Simulation summary

According to HSE06, BaO₃ (space group Aea2) has a transverse wave speed cT in a polycrystalline solid of 1.863 km s⁻¹ and an elastic Debye temperature θD of 242.8 K.
According to PBEsol, ordered Sr₂OI₀.₅Br₁.₅ (space group Cm) has a transverse wave speed cT in a polycrystalline solid of 1.496 km s⁻¹ and an elastic Debye temperature θD of 166.0 K.
According to PBEsol, Zn₂HfSnO₆ (space group P2₁/c) has a transverse wave speed cT in a polycrystalline solid of 3.300 km s⁻¹ and an elastic Debye temperature θD of 491.9 K.
According to PBEsol, LiAgAl₂Te₂Se₂ (space group C2) has a transverse wave speed cT in a polycrystalline solid of 1.875 km s⁻¹ and an elastic Debye temperature θD of 211.2 K.
At the r2SCAN level, scandium monosilicate (space group Cmc2₁) shows a transverse wave speed cT in a polycrystalline solid of 4.664 km s⁻¹ and an elastic Debye temperature θD of 685.2 K.
At the PBEsol level, Ga₂SSe₂ (space group Cm) shows a transverse wave speed cT in a polycrystalline solid of 2.132 km s⁻¹ and an elastic Debye temperature θD of 246.6 K.
According to PBEsol, CsRb₃AuBr₃ (space group Amm2) has a transverse wave speed cT in a polycrystalline solid of 1.221 km s⁻¹ and an elastic Debye temperature θD of 117.0 K.
According to PBEsol, Zr3Te2Se (space group R32) has a transverse wave speed cT in a polycrystalline solid of 2.957 km s⁻¹ and an elastic Debye temperature θD of 348.6 K.